Calculated properties

* amorphous InGaZnO4 of low density (5.24 g/cm³), Zn atom (with a share of the trapped electrons; neighbours O at 1.95, 2.01 and 2.05 Å; nearest metal In at 2.64 Å; 5.38 Å from the defect) at interstitial H (charge -1; as a hydroxyl; nearest metals Ga at 2.5 Å, In at 2.8 Å, Zn at 3.1 Å, Ga at 3.2 Å and Zn at 5.4 Å): r2SCAN (remark: not checked against measurements; a learned potential made the glass; it may ionize in a larger cell; metals trap two of the electrons, and in HSE06 such forms are almost never as stable as charge +1; includes a lasting rearrangement of the glass; without the cell's charged background, about 0.2 eV higher per unit of positive charge; with the core hole its sign may differ) Zn 1s binding energy shift in the initial-state approximation, relative to the Zn mean in the pristine film 0.41 eV, initial-state chemical shift of the Zn 1s XPS binding energy from the same atom's defect-free value 0.22 eV